Simulation summary

[PBEsol] Cu₄Mg₂Ca, (100) thin film, approximately 8 Å thick, indexed in the unit cell of the ordered structure: unit-cell parameter a = 7.677 Å, b lattice parameter = 8.044 Å, avg. NN distance r_NN = 2.562 Å, thickness d from the bottommost to the topmost atom = 6.526 Å
[r2SCAN] Sc₄CS₃ (#65): unit-cell parameter a = 7.301 Å, b lattice parameter = 10.22 Å, lattice constant c = 3.561 Å, density = 3.600 g cm⁻³, avg. NN distance r_NN = 2.446 Å, mean separation ⟨d⟩ between scandium and its 6 closest neighbors = 2.559 Å
[r2SCAN] Ir₃Mn (#187): unit-cell parameter a = 2.692 Å, lattice constant c = 8.513 Å
[PBEsol] GaCu₂Mn (#225): unit-cell parameter a = 5.839 Å, density = 8.402 g cm⁻³, avg. NN distance r_NN = 2.528 Å, separation of the closest pair of atoms = 2.528 Å
[r2SCAN] Cu₄AuZr (#216): unit-cell parameter a = 6.919 Å
[HSE06] monoclinic zinc tungstate, Co at the Zn position, 1/8 substitution: unit-cell parameter a = 4.693 Å, b lattice parameter = 5.745 Å, lattice constant c = 4.912 Å, ⟨d_NN⟩ (dopant site, 6-fold coordination) = 2.107 Å, relative variation of the volume per atom = -0.066 %
[r2SCAN] Ti₃Sc (#194): unit-cell parameter a = 6.077 Å, lattice constant c = 4.716 Å
[r2SCAN] Ta6MnAl6 (R-3m) (remark: not the ground state): unit-cell parameter a = 5.118 Å, lattice constant c = 27.36 Å
[r2SCAN] W2PtPd3 (Pmm2): unit-cell parameter a = 2.761 Å, b lattice parameter = 3.940 Å, lattice constant c = 8.225 Å, density = 16.37 g cm⁻³, avg. NN distance r_NN = 2.719 Å, separation of the closest pair of atoms = 2.694 Å
[HSE06] Zn₄Cd₄S₅Te₃ (#156): unit-cell parameter a = 4.183 Å, lattice constant c = 27.49 Å
[r2SCAN] Al₃Zr₂Sc (#74): unit-cell parameter a = 4.294 Å, b lattice parameter = 8.336 Å, lattice constant c = 12.89 Å, density = 4.437 g cm⁻³, avg. NN distance r_NN = 2.984 Å, mean separation ⟨d⟩ between zirconium and its 12 closest neighbors = 3.005 Å
[r2SCAN] RuY₂F₂ (#139): unit-cell parameter a = 3.526 Å, lattice constant c = 13.07 Å, density = 6.476 g cm⁻³, avg. NN distance r_NN = 2.505 Å, separation of the closest pair of atoms = 2.382 Å
[r2SCAN] Si7C2Ge5 (C2), Ga substituting for Si (site 2 of 4), 14.3% Ga: unit-cell parameter a = 11.62 Å, b lattice parameter = 5.274 Å, lattice constant c = 8.155 Å, ⟨d_NN⟩ at the dopant site = 2.087 Å, relative variation of the volume per atom = 1.476 %
[PBEsol] InZrSc₂, (100) thin film, t_film ≈ 13 Å, surface ∥ parent {110}_tet: unit-cell parameter a = 4.379 Å, b lattice parameter = 9.094 Å, avg. NN distance r_NN = 3.045 Å, thickness d from the bottommost to the topmost atom = 10.93 Å
[r2SCAN] Sc₂AsTe (#166), Cl at the Te position, 1/7 substitution: unit-cell parameter a = 3.966 Å, lattice constant c = 20.01 Å, ⟨d_NN⟩ (dopant site, 6-fold coordination) = 3.019 Å, relative variation of the volume per atom = -0.923 %
[r2SCAN] RhSn2 (I4/mcm), Ge substituting for Sn, 1 in 16: unit-cell parameter a = 6.403 Å, lattice constant c = 5.697 Å, ⟨d_NN⟩ (dopant site, 15-fold coordination) = 3.195 Å, relative variation of the volume per atom = -1.183 %
[HSE06] TiNa₂TeO₆ (#146): unit-cell parameter a = 5.212 Å, lattice constant c = 15.85 Å, density = 4.240 g cm⁻³, avg. NN distance r_NN = 1.993 Å, mean separation ⟨d⟩ between sodium and its 6 closest neighbors = 2.428 Å
[r2SCAN] CoPSe (P21/c): unit-cell parameter a = 5.785 Å, b lattice parameter = 5.572 Å, lattice constant c = 5.731 Å
[r2SCAN] Sc₆SbAs₃S₂ (#2): unit-cell parameter a = 3.864 Å, b lattice parameter = 7.752 Å, lattice constant c = 8.630 Å
[r2SCAN] CoHfGe₂ (#129), Ti at the Hf position, 1/8 substitution: unit-cell parameter a = 3.766 Å, lattice constant c = 8.725 Å, ⟨d_NN⟩ (dopant site, 12-fold coordination) = 2.824 Å, relative variation of the volume per atom = -0.959 %
[r2SCAN] Zn₅CdSe₃Te₃ (#8), S at the Se position (site 2 of 3), 1/9 substitution: unit-cell parameter a = 15.66 Å, b lattice parameter = 4.208 Å, lattice constant c = 9.962 Å, ⟨d_NN⟩ (dopant site, 4-fold coordination) = 2.458 Å, relative variation of the volume per atom = -0.743 %
[r2SCAN] cubic hafnium(IV) nitride, Te at the Hf position, 1/24 substitution: unit-cell parameter a = 6.728 Å, ⟨d_NN⟩ (dopant site, 8-fold coordination) = 2.397 Å, relative variation of the volume per atom = 0.983 %
[r2SCAN] NiScLaS₃ (#11): unit-cell parameter a = 7.794 Å, b lattice parameter = 3.780 Å, lattice constant c = 8.311 Å, density = 4.745 g cm⁻³, avg. NN distance r_NN = 2.470 Å, β (conventional cell) = 104.5 deg
[HSE06] wurtzite-stannite copper zinc germanium sulfide, Br at the S position (site 2 of 3), 1/16 substitution: unit-cell parameter a = 7.469 Å, b lattice parameter = 6.571 Å, lattice constant c = 6.322 Å, ⟨d_NN⟩ (dopant site, 4-fold coordination) = 2.598 Å, relative variation of the volume per atom = 2.425 %